Calculated properties

According to r2SCAN+rVV10, Chevrel-phase Mo<sub>3</sub>Te<sub>4</sub>(01-12)/tetragonal TiAl<sub>3</sub>(101), fit 3 has a W<sub>sep</sub> of 1.71 J m-2, a closest atomic contact across the interface of 2.58 Å and a Φ(Mo<sub>3</sub>Te<sub>4</sub>) − Φ(TiAl<sub>3</sub>) of 0.785 eV.
At the r2SCAN+rVV10 with HSE06 band edges level, Pm-3m ScPt(110) on Pnma ScAlO3(110) (remark: this method failed a lab check: a barrier's change between two metals on one substrate) shows an n-SBH of 1.72 eV and a p-SBH of 4.81 eV.
At the r2SCAN+rVV10 with HSE06 band edges level, rhombohedral AlF<sub>3</sub>(10-14) on a X<sub>1</sub>-La<sub>2</sub>SiO<sub>5</sub>(100) substrate, fit 2 shows a valence band discontinuity ΔE<sub>v</sub> (positive if higher in AlF<sub>3</sub>) of -4.97 eV and a conduction band discontinuity ΔE<sub>c</sub> (positive if higher in AlF<sub>3</sub>) of -0.464 eV.
According to r2SCAN+rVV10 with HSE06 band edges, orthorhombic MoO<sub>3</sub>(100) on a cubic KMgF<sub>3</sub>(110) substrate has a valence band discontinuity ΔE<sub>v</sub> (positive if higher in MoO<sub>3</sub>) of 1.07 eV and a conduction band discontinuity ΔE<sub>c</sub> (positive if higher in MoO<sub>3</sub>) of -5.52 eV.
At the r2SCAN+rVV10 level, cubic Si(110)/tetragonal CuInS<sub>2</sub>(110) shows a W<sub>sep</sub> of 2.12 J m-2, a closest atomic contact across the interface of 2.23 Å and an interface dipole Δ of 0.226 eV.
According to r2SCAN+rVV10, Fm-3m BaO(100) on F-43m InSb(110) has a W<sub>sep</sub> of 0.510 J m-2, a closest atomic contact across the interface of 2.13 Å and an interface dipole Δ of -2.38 eV.
According to r2SCAN+rVV10, Heusler Co<sub>2</sub>MnGe(111)/fcc Cu(111), fit 2 has a W<sub>sep</sub> of 3.50 J m-2, a closest atomic contact across the interface of 2.28 Å and a Φ(Co<sub>2</sub>MnGe) − Φ(Cu) of -1.19 eV.
At the r2SCAN+rVV10 with HSE06 band edges level, a bilayer with GeH on top of GaSe shows a conduction band discontinuity ΔE<sub>c</sub> (positive if higher in GeH) of 0.189 eV.
According to r2SCAN+rVV10, β-Mo<sub>2</sub>N(101)/half-Heusler YPtSb(110) (remark: this method failed a lab check: work of separation) has a W<sub>sep</sub> of 2.87 J m-2.
According to r2SCAN+rVV10, the W(110)/polar orthorhombic hafnia-structured HfO<sub>2</sub>(100) interface (remark: this method failed a lab check: a work of adhesion's change between two substrates) has a W<sub>sep</sub> of 2.09 J m-2, a metal–substrate work of adhesion W<sub>a</sub> (not exceeding 2σ_metal) of 2.09 J m-2 and an equilibrium contact angle of 118 degrees.
At the r2SCAN+rVV10 with HSE06 band edges level, orthorhombic SrSi<sub>6</sub>N<sub>8</sub>(100) on a tetragonal SnO<sub>2</sub>(100) substrate shows a valence band discontinuity ΔE<sub>v</sub> (positive if higher in SrSi<sub>6</sub>N<sub>8</sub>) of 1.61 eV and a conduction band discontinuity ΔE<sub>c</sub> (positive if higher in SrSi<sub>6</sub>N<sub>8</sub>) of 3.20 eV.
At the r2SCAN+rVV10 with HSE06 band edges level, cubic CaO(100) on a cubic BeSe(100) substrate shows a valence band discontinuity ΔE<sub>v</sub> (positive if higher in CaO) of -1.97 eV and a conduction band discontinuity ΔE<sub>c</sub> (positive if higher in CaO) of 0.00838 eV.
At the r2SCAN+rVV10 with HSE06 band edges level, ε-GaSe(0001) on a monoclinic Ag<sub>2</sub>SiS<sub>3</sub>(10-1) substrate shows a valence band discontinuity ΔE<sub>v</sub> (positive if higher in GaSe) of 0.687 eV and a conduction band discontinuity ΔE<sub>c</sub> (positive if higher in GaSe) of -0.0403 eV.
According to r2SCAN+rVV10 with HSE06 band edges, a bilayer with LaOCl on top of SiH (remark: this method failed a lab check: barrier for holes) has a valence band discontinuity ΔE<sub>v</sub> (positive if higher in SiH) of 2.50 eV.
At the r2SCAN+rVV10 level, cubic CsH(100)/orthorhombic BaAu<sub>2</sub>P<sub>4</sub>(001) shows a W<sub>sep</sub> of 0.716 J m-2, a closest atomic contact across the interface of 1.45 Å and an interface dipole Δ of -2.49 eV.
According to r2SCAN+rVV10 with HSE06 band edges, WSe2 on Sb2Te3 has a conduction band discontinuity ΔE<sub>c</sub> (positive if higher in WSe<sub>2</sub>) of 0.913 eV.
According to r2SCAN+rVV10 with HSE06 band edges, Sb2Te3 on GaTe (remark: this method failed a lab check: barrier for holes) has a valence band discontinuity ΔE<sub>v</sub> (positive if higher in GaTe) of -0.500 eV.
According to r2SCAN+rVV10 with HSE06 band edges, a bilayer with PbI<sub>2</sub> on top of SnSe<sub>2</sub> has a conduction band discontinuity ΔE<sub>c</sub> (positive if higher in PbI<sub>2</sub>) of 0.767 eV.
As measured, the interface of AlAs with GaAs has a valence band offset of 0.56 eV (GaAs's edge is the higher, (001) face). As measured, the interface of GaAs with AlAs has a conduction band offset of 0.29 eV (AlAs's edge is the higher, 300 K). At the HSE06 + SOC level, GaAs/AlAs on GaAs(110) shows a conduction band discontinuity ΔE<sub>c</sub> (positive if higher in AlAs) of 0.0818 eV, a valence band discontinuity ΔE<sub>v</sub> (positive if higher in GaAs) of 0.583 eV, a computed bandgap of GaAs of 1.30 eV and a computed bandgap of AlAs of 1.97 eV.
At the r2SCAN+rVV10 with HSE06 band edges level, orthorhombic OsP<sub>2</sub>(010) with a cubic RuAl(100) overlayer, fit 3 (remark: this method failed a lab check: a barrier's change between two metals on one substrate) shows an n-SBH of 0.391 eV and a p-SBH of 0.986 eV.
According to r2SCAN+rVV10, the Os(0001)/β-gallia-structured Ga<sub>2</sub>O<sub>3</sub>(010) interface (remark: this method failed a lab check: a work of adhesion's change between two substrates) has a W<sub>sep</sub> of 2.54 J m-2, a metal–substrate work of adhesion W<sub>a</sub> (not exceeding 2σ_metal) of 2.54 J m-2 and an equilibrium contact angle of 108 degrees.
According to r2SCAN+rVV10 with HSE06 band edges, Fm-3m CaF2(111) on R-3m GeSb2Te4(0001), fit 2 has a valence band discontinuity ΔE<sub>v</sub> (positive if higher in CaF<sub>2</sub>) of -5.23 eV and a conduction band discontinuity ΔE<sub>c</sub> (positive if higher in CaF<sub>2</sub>) of 4.04 eV.
According to r2SCAN with HSE06 band edges, Bi3Ba on amorphous Al2O3 (remark: a learned potential made the glass; doubtful) has a p-SBH of 4.82 eV.
At the r2SCAN+rVV10 level, bcc W(110)/InSe(0001) [P-6m2] (remark: this method failed a lab check: work of separation) shows a W<sub>sep</sub> of 1.58 J m-2.
At the r2SCAN+rVV10 with HSE06 band edges level, Pca21 ZrO2(110) on Pbcn MgTe2O5(001) shows a valence band discontinuity ΔE<sub>v</sub> (positive if higher in ZrO<sub>2</sub>) of -2.11 eV and a conduction band discontinuity ΔE<sub>c</sub> (positive if higher in ZrO<sub>2</sub>) of 0.116 eV.
At the HSE06 + SOC level, the Al<sub>x</sub>Ga<sub>1−x</sub>Sb (x = 0.125)–In<sub>0.875</sub>Al<sub>0.0625</sub>Ga<sub>0.0625</sub>As heterointerface, strained to Al<sub>0.125</sub>Ga<sub>0.875</sub>Sb (001) shows a conduction band discontinuity ΔE<sub>c</sub> (positive if higher in In<sub>0.875</sub>Al<sub>0.0625</sub>Ga<sub>0.0625</sub>As) of -0.895 eV, a valence band discontinuity ΔE<sub>v</sub> (positive if higher in Al<sub>0.125</sub>Ga<sub>0.875</sub>Sb) of 0.505 eV, a computed bandgap of Al<sub>0.125</sub>Ga<sub>0.875</sub>Sb of 0.715 eV and a computed bandgap of In<sub>0.875</sub>Al<sub>0.0625</sub>Ga<sub>0.0625</sub>As of 0.325 eV.
According to r2SCAN+rVV10 with HSE06 band edges, orthorhombic As<sub>2</sub>O<sub>5</sub>(101) on a hexagonal BN(0001) substrate has a valence band discontinuity ΔE<sub>v</sub> (positive if higher in As<sub>2</sub>O<sub>5</sub>) of -2.36 eV and a conduction band discontinuity ΔE<sub>c</sub> (positive if higher in As<sub>2</sub>O<sub>5</sub>) of -4.09 eV.
According to a dielectric-dependent hybrid + SOC, KTaO3/LaScO3 on BaSn0.5Ge0.5O3(001) has a valence band discontinuity ΔE<sub>v</sub> (positive if higher in KTaO<sub>3</sub>) of -0.0201 eV, a computed bandgap of KTaO<sub>3</sub> of 3.71 eV and a computed bandgap of LaScO<sub>3</sub> of 6.18 eV.
According to DFT-r2SCAN, cubic HfMo (space group Pm-3m) has a formation energy from the elements of 0.06 eV atom⁻¹.
According to r2SCAN+rVV10 with HSE06 band edges, ilmenite-type CaSnO<sub>3</sub>(0001) with a hexagonal ZrB<sub>2</sub>(0001) overlayer (remark: this method failed a lab check: a barrier's change between two metals on one substrate) has an n-SBH of -0.00631 eV and a p-SBH of 4.81 eV.
At the r2SCAN+rVV10 level, bilayer TiTaS4 shows a normal stiffness of 72.4 GPa/nm, a k<sub>s</sub> of 23.4 GPa/nm and a vertical gap between the layers' outermost atomic centres of 2.92 Å.
According to r2SCAN+rVV10, fcc Ag(110)/rhombohedral TlBiS<sub>2</sub>(10-14) (remark: this method failed a lab check: work of separation) has a W<sub>sep</sub> of 1.16 J m-2.